Calculated properties

r²SCAN with semicore states run on amorphous InGaZnO4 generated with a cooling rate of 3 K/ps, Ga atom (bonded to 5 O at 1.90 to 1.99 Å), quenched, defect-free, sample ID 8 (remark: such values missed their lab check; a learned potential made the glass) finished: nuclear quadrupole coupling constant C_Q of ⁷¹Ga = -13.2 MHz
r2SCAN meta-GGA run on a-In–Ga–Zn–O with cation ratio In:Ga:Zn = 4:2:3, Ga atom (bonded to 4 O; 2.70 Å from the defect) at an O vacancy (charge +2; the missing O was bonded to 2 In, 1 Ga and 1 Zn; nearest metals Zn at 2.0 Å, In at 2.3 Å, In at 2.4 Å, Ga at 2.5 Å and Ga at 2.7 Å) (remark: such values missed their lab check; a learned potential made the glass; the sign means little, as η is near 1) finished: nuclear quadrupole coupling constant C_Q of ⁷¹Ga = -10.7 MHz, asymmetry ηQ of the quadrupole coupling tensor = 0.94
LAK on r²SCAN geometries run on a-In–Ga–Zn–O with cation ratio In:Ga:Zn = 1:3:2, Ga atom (bonded to 4 O at 1.85 to 1.88 Å), quenched, defect-free, sample ID 5 (remark: such values missed their lab check; a learned potential made the glass; the sign means little, as η is near 1) finished: nuclear quadrupole coupling constant C_Q of ⁷¹Ga = 12.2 MHz
r²SCAN with semicore states run on amorphous Ga2O3 (a-Ga2O3), Ga atom (bonded to 6 O at 1.90 to 2.14 Å), quenched, defect-free, sample ID 4 (remark: such values missed their lab check; a learned potential made the glass) finished: nuclear quadrupole coupling constant C_Q of ⁷¹Ga = -16.4 MHz
LAK on r²SCAN geometries run on a-In–Ga–Zn–O with cation ratio In:Ga:Zn = 1:1:4, Ga atom (bonded to 4 O; 3.81 Å from the defect) at interstitial H (charge +1; as a hydroxyl; nearest metals Zn at 2.3 Å, Zn at 2.4 Å, Zn at 2.4 Å, Zn at 2.6 Å and Zn at 2.7 Å) (remark: such values missed their lab check; a learned potential made the glass; includes a lasting rearrangement of the glass) finished: nuclear quadrupole coupling constant C_Q of ⁷¹Ga = -24.7 MHz
r2SCAN meta-GGA run on amorphous Ga-Zn-O with Ga:Zn = 5:1, Ga atom (bonded to 4 O; 3.42 Å from the defect) at an O vacancy holding two H (charge +2; as one H on metal and a hydroxyl; the missing O was bonded to 3 Ga; nearest metals Ga at 1.8 Å, Ga at 1.9 Å, Ga at 2.2 Å, Ga at 3.4 Å and Ga at 3.7 Å) (remark: such values missed their lab check; a learned potential made the glass) finished: nuclear quadrupole coupling constant C_Q of ⁷¹Ga = 25.8 MHz, asymmetry ηQ of the quadrupole coupling tensor = 0.38
LAK on r²SCAN geometries run on a-In–Ga–Zn–O with cation ratio In:Ga:Zn = 2:3:1, Ga atom (bonded to 5 O; 3.65 Å from the defect) at interstitial H (charge +1; as a hydroxyl; nearest metals Ga at 2.4 Å, Zn at 2.8 Å, In at 2.8 Å, In at 3.4 Å and In at 3.5 Å) (remark: such values missed their lab check; a learned potential made the glass) finished: nuclear quadrupole coupling constant C_Q of ⁷¹Ga = 18.1 MHz
r2SCAN meta-GGA run on amorphous In-Ga-O with In:Ga = 1:5, Ga atom (bonded to 5 O at 1.87 to 1.99 Å), quenched, defect-free, sample ID 2 (remark: such values missed their lab check; a learned potential made the glass) finished: nuclear quadrupole coupling constant C_Q of ⁷¹Ga = 16.6 MHz, asymmetry ηQ of the quadrupole coupling tensor = 0.63
r2SCAN meta-GGA run on amorphous In-Ga-Zn oxide (In:Ga:Zn = 2:2:1), Ga atom (bonded to 5 O at 1.85 to 2.07 Å), defect-free, quenched sample 3 (remark: such values missed their lab check; a learned potential made the glass) finished: nuclear quadrupole coupling constant C_Q of ⁷¹Ga = -15.2 MHz, asymmetry ηQ of the quadrupole coupling tensor = 0.71
LAK on r²SCAN geometries run on a-In–Ga–Zn–O with cation ratio In:Ga:Zn = 3:1:2, Ga atom (bonded to 4 O; 2.84 Å from the defect) at an O vacancy holding one H (charge +1; as H on metal; the missing O was bonded to 3 In and 1 Ga; nearest metals In at 2.0 Å, In at 2.2 Å, In at 2.3 Å, Ga at 2.8 Å and Zn at 3.2 Å) (remark: such values missed their lab check; a learned potential made the glass) finished: nuclear quadrupole coupling constant C_Q of ⁷¹Ga = 27.5 MHz
r2SCAN meta-GGA run on a-In–Ga–Zn–O with cation ratio In:Ga:Zn = 3:2:1, Ga atom (bonded to 4 O; 3.81 Å from the defect) at an O vacancy holding one H (charge +1; as H on metal; the missing O was bonded to 3 In and 1 Ga; nearest metals In at 1.9 Å, In at 2.2 Å, In at 2.6 Å, Ga at 2.7 Å and In at 3.8 Å) (remark: such values missed their lab check; a learned potential made the glass) finished: nuclear quadrupole coupling constant C_Q of ⁷¹Ga = -23.7 MHz, asymmetry ηQ of the quadrupole coupling tensor = 0.32
HSE06 on r²SCAN geometries run on amorphous In-Ga oxide (In:Ga = 1:2), Ga atom (bonded to 5 O; 3.61 Å from the defect) at an O vacancy holding two H (charge 0; as two H on metals; the missing O was bonded to 1 In and 2 Ga; nearest metals Ga at 1.9 Å, In at 2.4 Å, In at 3.1 Å, Ga at 3.3 Å and Ga at 3.4 Å) (remark: such values missed their lab check; a learned potential made the glass; includes a lasting rearrangement of the glass) finished: nuclear quadrupole coupling constant C_Q of ⁷¹Ga = -13.5 MHz
r2SCAN meta-GGA run on amorphous In-Ga-O with In:Ga = 1:1, Ga atom (bonded to 5 O; 3.78 Å from the defect) at an O vacancy (charge 0; the missing O was bonded to 1 In and 2 Ga; nearest metals Ga at 1.5 Å, Ga at 1.6 Å, In at 2.3 Å, In at 3.5 Å and Ga at 3.6 Å) (remark: such values missed their lab check; a learned potential made the glass; includes a lasting rearrangement of the glass) finished: nuclear quadrupole coupling constant C_Q of ⁷¹Ga = 13.2 MHz, asymmetry ηQ of the quadrupole coupling tensor = 0.79
LAK on r²SCAN geometries run on a-In–Ga–Zn–O with cation ratio In:Ga:Zn = 2:1:1, Ga atom (bonded to 4 O; to 5 O without the defect; 3.64 Å from the defect) at interstitial H (charge -1; as a hydroxyl; nearest metals Ga at 2.4 Å, Ga at 2.7 Å, In at 2.7 Å, Ga at 2.8 Å and Ga at 3.1 Å) (remark: such values missed their lab check; a learned potential made the glass; the structure isn't a minimum in HSE06; it may ionize in a larger cell; metals trap two of the electrons, and in HSE06 such forms are almost never as stable as charge +1) finished: nuclear quadrupole coupling constant C_Q of ⁷¹Ga = 20.0 MHz
r2SCAN meta-GGA run on a-In–Ga–Zn–O with cation ratio In:Ga:Zn = 1:2:1, Ga atom (bonded to 4 O at 1.80 to 1.90 Å), quenched, defect-free, sample ID 4 (remark: such values missed their lab check; a learned potential made the glass; the sign means little, as η is near 1) finished: nuclear quadrupole coupling constant C_Q of ⁷¹Ga = -18.4 MHz, asymmetry ηQ of the quadrupole coupling tensor = 1
LAK on r²SCAN geometries run on amorphous In-Ga-Zn oxide (In:Ga:Zn = 1:4:1), Ga atom (bonded to 4 O; 2.39 Å from the defect) at interstitial H (charge -1; as a hydroxyl; nearest metals Ga at 2.4 Å, In at 2.4 Å, Ga at 2.6 Å, Ga at 2.7 Å and Ga at 3.3 Å) (remark: such values missed their lab check; a learned potential made the glass; metals trap two of the electrons, and in HSE06 such forms are almost never as stable as charge +1; includes a lasting rearrangement of the glass) finished: nuclear quadrupole coupling constant C_Q of ⁷¹Ga = -16.0 MHz